Simulation summary

Formula, Symmetry, Functional, Result
Ag1 Au1 Lu2 Te4, P2₁, "the learned potential PET-MAD, at its own relaxed structure and not DFT's", "equilibrium volume predicted by a machine-learned interatomic potential 29.58 A^3/atom; MLIP formation energy (MLIP-relaxed structures) -0.967 eV per atom; ML-potential decomposition energy (negative if stable, all structures relaxed with the same potential) 47 meV per atom"
Ag2 Cs1 F6 Ga1, R3, r²SCAN+rVV10, theoretical band-gap energy 2.09 eV
Cs2 Ni1 O2, I4/mmm, PBE, V/N 27.5 A^3/atom
As1 Mn2 Po1 Rb1, I4mm, PBEsol, magnetic moment 0.00 Bohr magnetons per atom
N4 Sc2 Ti1 Y1, I4/mmm, r2SCAN, magnetic moment 0.00 Bohr magnetons per atom
Sr5Sm2O8, P-3m1, r2SCAN, E_f -3.15 eV per atom
Cd2 Cs1 F6 K1, R32, r²SCAN+rVV10, mass per unit volume 5.00 g/cc; energy relative to competing phases 15 meV per atom; E_coh 3.71 eV per atom
ThMoO4(TeO3), P3m1, r²SCAN+D4, magnetic moment 0.00 Bohr magnetons per atom
Cr1 Cu1 F6, R-3, r²SCAN+U, mass per unit volume 4.24 g/cc
RbCr5Te6Se2, C2/m, "r²SCAN fit to orders, mean field", mean-field estimate of the Curie point from Jij fitted to spin-configuration energies 413 K
Ca2 O5 Tl2, Cmc2₁, r2SCAN, rigidity modulus 40 GPa; Young's modulus (Y) 107 GPa
Ca1 Cr2 O4 Sr1, P4/mmm, r²SCAN+rVV10, E_f -2.61 eV per atom
RbNi2Se2, I4/mmm, r2SCAN, V/N 21.3 A^3/atom
Mn2Al3Si, C2, PBE, mass per unit volume 4.73 g/cc; energy relative to competing phases 58 meV per atom; E_coh 4.04 eV per atom; D(EF) 0.65 per eV per atom
B27 Bi8 F9 O36, P1, r²SCAN+rVV10, E_f -2.34 eV per atom
Al1 In1 Mg1 Te4, I-4, HSEsol, V/N 33.5 A^3/atom